crystal; symmetry; system; theory; result
Sc₄Ir₂Pd; R3̄m, rhombohedral; 193Ir Mössbauer parameters; r2SCAN meta-GGA; Ir isomer shift δ (vs. Ir metal) 2.44 mm/s
Sr₃IrAg; C2/m, monoclinic; 193Ir Mössbauer parameters; r2SCAN meta-GGA; Ir isomer shift δ (vs. Ir metal) 2.21 mm/s
Ti8V2Ir; C2/m; 193Ir Mössbauer spectrum; r2SCAN meta-GGA; Ir isomer shift δ (vs. Ir metal) 2.01 mm/s
Ca₂IrCu₃Sn₄; P4̄m2, tetragonal; 193Ir Mössbauer parameters; r2SCAN meta-GGA; Ir isomer shift δ (vs. Ir metal) -0.22 mm/s
YRhIr₂B; P4/mmm, tetragonal; 193Ir Mössbauer parameters; r2SCAN meta-GGA; Ir isomer shift δ (vs. Ir metal) -0.17 mm/s
Ba2TiIrO6; Fm-3m; 193Ir Mössbauer spectrum; r2SCAN meta-GGA; "Ir isomer shift δ (vs. Ir metal) -1.18 mm/s; Ir quadrupole splitting 0.00 mm/s"
Y₂MgIr₂; Immm, orthorhombic; 193Ir Mössbauer parameters; r2SCAN meta-GGA; Ir isomer shift δ (vs. Ir metal) 1.67 mm/s
CaIrIn₄; Pmma, orthorhombic; 193Ir Mössbauer parameters; r2SCAN meta-GGA; Ir isomer shift δ (vs. Ir metal) -0.41 mm/s
NiIrCuSn; F-43m; 193Ir Mössbauer spectrum; r2SCAN meta-GGA; "Ir isomer shift δ (vs. Ir metal) -0.68 mm/s; Ir quadrupole splitting 0.00 mm/s"
LiIrIn₂; Fm3̄m, cubic; 193Ir Mössbauer parameters; r2SCAN meta-GGA; "Ir isomer shift δ (vs. Ir metal) -0.27 mm/s; Ir quadrupole splitting 0.00 mm/s"
Ca₃IrZn₃; C2/m, monoclinic; 193Ir Mössbauer parameters; r2SCAN meta-GGA; Ir isomer shift δ (vs. Ir metal) 1.34 mm/s
TaIrZn; Cmcm, orthorhombic; 193Ir Mössbauer parameters; r2SCAN meta-GGA; Ir isomer shift δ (vs. Ir metal) 1.63 mm/s
Y₅Ir₃; P6₃/mcm, hexagonal; 193Ir Mössbauer parameters; r2SCAN meta-GGA; Ir isomer shift δ (vs. Ir metal) 2.29 mm/s
Tl₂IrBr₂Cl₄; C2/m, monoclinic; 193Ir Mössbauer parameters; r²SCAN+rVV10; Ir isomer shift δ (vs. Ir metal) -1.15 mm/s
Ir₂AuIn₄; R3̄m, rhombohedral; 193Ir Mössbauer parameters; r2SCAN meta-GGA; Ir isomer shift δ (vs. Ir metal) 0.21 mm/s
La₂Mg₄IrCu; Amm2, orthorhombic; 193Ir Mössbauer parameters; r2SCAN meta-GGA; Ir isomer shift δ (vs. Ir metal) 1.63 mm/s